Task: estimate the r2SCAN meta-GGA result for Ba2In2O5 (C2/m).
Answer: static dielectric constant κ 15.1

Q: What does DFT (PBEsol) give for ordered In₀.₅Ga₀.₅Ni (P4/mmm, no. 123)?
A: The formation enthalpy is -0.28 eV per atom.